[HSE06+D3(BJ)] C₆H₈Bi₈S₈ (No. 12), at a pressure of 3 GPa (remark: doubtful: the cells may differ in a second way, such as a distortion that only some of them made, so their differences needn't come from the stated change): density of states within about 0.4 eV of the Fermi energy = 0.201 states/eV per atom